Computed values

We ran r²SCAN+rVV10//rev-vdW-DF2 on CH2C(CH)N* → CH2CCH* + N* on Al/Cu-terminated θ-CuAl2(101) (remark: not checked against measurements; the surface itself rearranges) and found that its energy of reaction with all species adsorbed separately is -0.01 eV.
We ran rev-vdW-DF2 on the reaction Ti(N(CH3)2)2Cl* → Ti(N(CH3)2)2* + Cl* on Si/Ti-terminated C54-TiSi2(131) (axes a < b < c) (remark: this method puts whole depositions too far uphill) and found that its energy of reaction with all species adsorbed separately is 0.02 eV.
When the reaction Si-H* + Ti(NMe2)4 → Si-Ti(NMe2)3* + HNMe2 (ligand exchange on a hydrogen-ended surface) on hydrogen-terminated Si(110) surface with one H atom bonded to each topmost Si (lateral cell size 1.25 nm²) is calculated with HSE06-D3(BJ)//r²SCAN+rVV10 (remark: not checked against measurements), the overall reaction energy ΔE (isolated reactants → isolated products) is -0.13 eV.
When the reaction Rh(C2H4)2(acac)* → Rh(CH3C(O)CHC(CH2)O)(C2H4)2* + H* on Rh(100) (acac: acetylacetonate) is calculated with RPBE//rev-vdW-DF2 (remark: this method puts whole depositions too far uphill), the energy of reaction with all species adsorbed separately is -0.35 eV.